First-principles data

[r²SCAN+SOC] MgPd3Cu2 (P-3m1), (10-10)-oriented surface, 3.7 Å film (remark: doubtful: it includes the strain energy of another functional's geometry): surface energy = 1.8 J m⁻²
[r²SCAN+D3(BJ)] strontium yttrate (Cmcm), Na atom occupying a Sr lattice site, 1 in 4: total spin magnetic moment of the cell = 1 Bohr magnetons, maximum site-projected spin moment = 0.136 Bohr magnetons
[HSE06] silver indium ditelluride (I-42d), Zn atom occupying an In lattice site, 1 in 8 (remark: doubtful: it includes the strain energy of another functional's geometry): energy of substitution = 0.7 eV
[HSE06] LiCa4B3N6 (Im-3m), Sb atom occupying a Ca lattice site, 12.5% Sb (remark: doubtful: the moment doesn't fit the electron count, so bands are partly filled on this k-mesh): calculated max. energy gap near EF = 2.772 eV, calculated gap between the highest occupied and lowest unoccupied levels = 0.000 eV, total spin magnetic moment of the cell = 0.500 Bohr magnetons, maximum site-projected spin moment = 0.159 Bohr magnetons
[SevenNet-0 (machine-learned potential)] PtNi2Cu3 (P-6m2): average volume per atom = 12 Å³/atom
[r²SCAN+rVV10] FePt3Ga (C2/c), (001)-oriented surface, 8.7 Å film: mean density of states in a window of roughly ±0.2 eV centred on EF = 0.535 states/eV per atom, spin polarization ratio near the Fermi energy = -23.46 %, maximum site-projected spin moment = 3.543 Bohr magnetons
[r²SCAN+rVV10] Mn3PtS8 (R-3m), neutral Pt-on-S antisite (next to 3 Mn), 24-atom cell: total spin magnetic moment of the cell = 18 Bohr magnetons, maximum site-projected spin moment = 3.163 Bohr magnetons
[vdW-DF] SrPdRhGe2 (I-4m2), neutral Sr-site vacancy, 25-atom cell, from the pure elements (remark: doubtful: it includes the strain energy of another functional's geometry): defect formation enthalpy ΔHf = 2.8 eV